Simulation summary

DFT-r2SCAN predicts that Vac_Al[0] in monoclinic ordered Ga1.5Al0.5NAs (space group Pm, monoclinic) (32-atom supercell, referenced to the pure elements) has a ΔE_f of 1.5 eV. PBEsol+SOC predicts that Au_Mg in tetragonal MgZn2WN4 (space group I-42m, tetragonal) (1 of 5 replaced) has a total spin magnetic moment of the cell of 0.972 μB, a largest atomic spin magnetic moment of 0.301 μB and a max. abs. orbital moment on a single atom of 0.229 μB. r²SCAN+SOC predicts that TiAuZn2 (space group F-43m) (remark: doubtful: it includes the strain energy of another functional's geometry) has an enthalpy of formation of -0.3 eV per atom. DFT-PBEsol predicts that cubic Rb2ZrBr6 (space group Fm-3m, cubic) has a calculated minimum direct band gap of 2.629 eV. SevenNet-l3i5 (machine-learned potential) predicts that trigonal BaScIrO6 (space group P312, trigonal) has a second-order elastic constant C44 of 27.14 GPa, a Poisson's ratio (Hill) of 0.329, an aggregate compressional wave velocity V_P of 4.366 km/s, a v_t (polycrystal) of 2.207 km/s and a Debye temperature Θ_D from the average sound velocity of 291.1 K. DFT-PBEsol gives the (001) surface of BaSi2 (space group P4332) (15.0 Å film) a vacuum work function of 3.4 eV. DFT-PBEsol gives a neutral Ni vacancy in VNiP (space group P-62m) (27-atom cell, from the pure elements) a ΔE_f of 1.3 eV. PBEsol+SOC predicts that Si_Ni (site 2 of 2) in alpha-NiMoO4 (space group C2/m, monoclinic) (1 of 4 replaced) has a total spin magnetic moment of the cell of 3.996 μB, a largest atomic spin magnetic moment of 1.317 μB and a max. abs. orbital moment on a single atom of 0.119 μB. DFT-PBEsol gives Br substituting for Cl in a sheet of ScOCl (1 in 8) a substitution energy of 0.4 eV. DFT-r2SCAN predicts that triclinic Ir3Zn7 (space group P-1, triclinic) has a DOS within ~0.4 eV of E_F of 0.285 states/eV per atom. r²SCAN+SOC predicts that S_P in monoclinic W3P (space group C2, monoclinic) (1 of 8 replaced) has a DOS within ~0.4 eV of E_F of 0.580 states/eV per atom. BEEF-vdW gives monoclinic Pd3Au7 (space group C2/m, monoclinic) a DOS within ~0.4 eV of E_F of 0.378 states/eV per atom.